Calculated properties

PBE0-D3(BJ) gives gaseous Sn(dmamp)2 (dmamp: 1-dimethylamino-2-methyl-2-propoxo) a molecular dipole moment of 0.77 D, an energy of the highest-lying occupied molecular orbital of -5.56 eV, a calculated E$_{gap}$ (HOMO-LUMO) of 5.34 eV, a ZPE of 1050.7 kJ mol⁻¹, a standard molar entropy S°_m(298 K) of 623 J/(mol K) and a harmonic vibrational frequency of the most intense IR band of 3003 cm⁻¹. scalar-relativistic r2SCAN predicts that an isolated pair of neutral Tc and La atoms (lowest electronic state found, positive if the La end is positive) has a dipole at 0.35 Å internuclear separation of -4.56 D, a dipole at 0.4 Å internuclear separation of -4.65 D, a dipole at 0.45 Å internuclear separation of -3.75 D, a dipole at 0.5 Å internuclear separation of -2.38 D, a dipole at 0.6 Å internuclear separation of -1.91 D and a dipole at 0.7 Å internuclear separation of -0.28 D. ωB97X-D3(BJ) gives gaseous CH3CH2OSiH2OSiH2OSiH2OH a μ of 2.28 D. ωB97X-D3(BJ) gives gaseous Hf(OSiH3)(MeCp)2(CH3) a μ of 2.35 D. ωB97M-V without VV10//ωB97X-D3(BJ) predicts that gaseous CuCp(PF3) (name: (cyclopentadienyl)(trifluorophosphine)copper) has a dipole moment μ of 0.61 D. ωB97M-V without VV10//ωB97X-D3(BJ) predicts that gaseous NBr3 (name: nitrogen tribromide) has a dipole moment μ of 0.59 D and a static electronic polarizability (α$_{xx}$ + α$_{yy}$ + α$_{zz}$)/3 of 11.6 Å³. ωB97X-D3(BJ) gives gaseous RhH(Me-amd)(SiH3)(CO) (Me-amd: N,N'-dimethylacetamidinate) a μ of 4.15 D. scalar-relativistic r2SCAN predicts that a pair of neutral C and Rh atoms in vacuum (lowest electronic state found, positive when Rh carries the partial positive charge) has a dipole at 0.45 Å internuclear separation of -0.73 D, a dipole at 0.5 Å internuclear separation of -1.18 D, a dipole at 0.6 Å internuclear separation of -4.79 D, a dipole at 0.7 Å internuclear separation of -2.43 D, a dipole at 0.8 Å internuclear separation of -2.03 D and a dipole at 0.9 Å internuclear separation of -1.64 D. scalar-relativistic r2SCAN predicts that an isolated pair of neutral Cr and Tc atoms (lowest electronic state found, positive if the Tc end is positive) has a dipole at 1.2 Å internuclear separation of -0.63 D, a dipole at 1.3 Å internuclear separation of -0.63 D, a dipole at 1.4 Å internuclear separation of -0.42 D, a dipole at 1.5 Å internuclear separation of -0.26 D, a dipole at 1.6 Å internuclear separation of -0.24 D and a dipole at 1.8 Å internuclear separation of -0.38 D. scalar-relativistic r2SCAN predicts that a pair of neutral Ne and Co atoms in vacuum (lowest electronic state found, positive when Co carries the partial positive charge) has a dipole at 0.45 Å internuclear separation of 0.27 D, a dipole at 0.5 Å internuclear separation of -0.39 D, a dipole at 0.6 Å internuclear separation of -1.55 D, a dipole at 0.7 Å internuclear separation of -1.38 D, a dipole at 0.8 Å internuclear separation of -2.82 D and a dipole at 0.9 Å internuclear separation of -2.71 D. PBE0-D3(BJ) predicts that gaseous GaMe3(thf) (thf: tetrahydrofuran) has a molecular dipole moment of 4.22 D, an energy of the highest-lying occupied molecular orbital of -6.74 eV, a calculated E$_{gap}$ (HOMO-LUMO) of 6.36 eV, a ZPE of 593.5 kJ mol⁻¹, a standard molar entropy S°_m(298 K) of 496 J/(mol K) and a harmonic vibrational frequency of the most intense IR band of 736 cm⁻¹. PBE0-D3(BJ) gives gaseous InMe(NH2)2 a molecular dipole moment of 1.64 D, an energy of the highest-lying occupied molecular orbital of -6.55 eV, a calculated E$_{gap}$ (HOMO-LUMO) of 5.74 eV, a ZPE of 223.4 kJ mol⁻¹, a standard molar entropy S°_m(298 K) of 373 J/(mol K) and a harmonic vibrational frequency of the most intense IR band of 340 cm⁻¹. ωB97M-V without VV10//ωB97X-D3(BJ) gives gaseous Rh(CO)4 (name: tetracarbonylrhodium) a dipole moment μ of 0.01 D. PBE0-D3(BJ) predicts that gaseous MnCp(CO)2(OH2) has a molecular dipole moment of 3.74 D, an energy of the highest-lying occupied molecular orbital of -5.79 eV, a calculated E$_{gap}$ (HOMO-LUMO) of 4.60 eV, a ZPE of 336.9 kJ mol⁻¹, a standard molar entropy S°_m(298 K) of 437 J/(mol K) and a harmonic vibrational frequency of the most intense IR band of 1998 cm⁻¹. scalar-relativistic r2SCAN predicts that a pair of neutral Ca and Rb atoms in vacuum (lowest electronic state found, positive when Rb carries the partial positive charge) has a dipole at 0.6 Å internuclear separation of 1.19 D, a dipole at 0.7 Å internuclear separation of 1.47 D, a dipole at 0.8 Å internuclear separation of 0.61 D, a dipole at 0.9 Å internuclear separation of 0.85 D, a dipole at 1 Å internuclear separation of 0.89 D and a dipole at 1.1 Å internuclear separation of 0.49 D. PBE0-D3(BJ) predicts that gaseous ZrH3 has a molecular dipole moment of 1.41 D, an energy of the highest-lying occupied molecular orbital of -5.52 eV, a calculated E$_{gap}$ (HOMO-LUMO) of 3.26 eV, a ZPE of 39.1 kJ mol⁻¹, a standard molar entropy S°_m(298 K) of 244 J/(mol K) and a harmonic vibrational frequency of the most intense IR band of 1634 cm⁻¹.